First-principles data

At the r2SCAN level, InGeF7 (P21) (remark: signs depend on the cell's orientation) shows a NLO coefficient d16 of 0.08 pm/V, a NLO coefficient d14 of 0.06 pm/V, a NLO coefficient d22 of -0.03 pm/V and a NLO coefficient d23 of 0.01 pm/V.